DFT results

## LiTlMoO4 [#8], ion: He, by: interstitial
the learned potential PET-MAD (on structures that it relaxed and DFT didn't) results
migration barrier for interstitial He, by a learned potential: 0.64 eV
migration barrier for interstitial He in all three directions, by a learned potential: 0.86 eV